The Mn_Ir + C_i defect complex in iridium in Fm3̄m (108-site supercell, pair separation 4.32 Å, 1 common host neighbor, C coordinated by 6 Ir) was studied in r2SCAN, where its shortest C-Ir interatomic distance equals 2.03 Å.